Q: What does PBEsol give for ZrTaTi2Si4 in Pm?
A: The bulk modulus is 168 GPa.

Task: estimate the SevenNet-0 (machine-learned potential) result for tetragonal YCoNiB$_2$ in I-4m2, No. 119.
Answer: bulk modulus 143 GPa